First-principles data

Rb2SrThS4 (P2/m, No. 10), missing Th atom, in the growth that favours it most; r2SCAN+rVV10 with HSE06 band edges (remark: further charges may be stable); defect formation energy ΔH_D,q (q = +4, E_F = E_V): 1.55 eV; defect formation energy ΔH_D,q (q = +3, E_F = E_V): 1.79 eV; defect formation energy ΔH_D,q (q = +2, E_F = E_V): 1.41 eV; defect formation energy ΔH_D,q (q = +1, E_F = E_V): 2.11 eV; defect formation energy ΔH_D,q (q = 0, E_F = E_V): 3.12 eV; defect formation energy ΔH_D,q (q = -1, E_F = E_V): 5.07 eV
wurtzite GaP, missing Ga atom, in the growth that favours it most; r2SCAN with HSE06 band edges (remark: further charges may be stable); defect formation energy ΔH_D,q (q = +1, E_F = E_V): 2.60 eV; defect formation energy ΔH_D,q (q = 0, E_F = E_V): 3.60 eV; defect formation energy ΔH_D,q (q = -1, E_F = E_V): 4.34 eV; defect formation energy ΔH_D,q (q = -2, E_F = E_V): 4.89 eV; defect formation energy ΔH_D,q (q = -3, E_F = E_V): 6.10 eV